{"compound": "Pd4Se3S5", "space_group": "P3m1", "method": "r2SCAN+rVV10", "remark": "doubtful: it includes the strain energy of another functional's geometry", "mixing energy relative to PdSe2 and PdS2 in the P-3m1 structure [meV/atom]": 4.785}